A (101)-cut slab of Ag₂Cu₃ (thickness ~8 Å, Ir replacing the outermost Ag atoms) was studied in vdW-DF-cx, where its electronic DOS in a window of about ±0.2 eV centered on the Fermi energy equals 0.579 states/eV per atom.
Within r2SCAN, the (110) surface plane of PdNi₂Sn₄ [C2/m, #12] (7.8 Å thin film) is found to have an electronic DOS in a window of about ±0.2 eV centered on the Fermi energy of 0.587 states/eV per atom.
The (101̄0) surface plane of Sc₃PdAl₃Si₂ [P6̄2m, #189] (5.7 Å thin film) was studied in HSE06, where its electronic DOS in a window of about ±0.2 eV centered on the Fermi energy equals 0.294 states/eV per atom.
Within mBEEF, the (101̄0) surface plane of IrAl₆Si₂ [P6̄2m, #189] (5.8 Å thin film) is found to have an electronic DOS in a window of about ±0.2 eV centered on the Fermi energy of 0.289 states/eV per atom.